r2SCAN run on cubic CdTe, defect pair of the hydrogen interstitial and the hydrogen interstitial (Hᵢ–Hᵢ), charge 0, atom: Te with 4 Cd at 2.83 to 2.86 Å, 3.3 Å from the defect finished: net Bader charge on Te in the ground state = -0.59 e, Te Bader charge variation ΔQ with respect to the perfect lattice = 0.01 e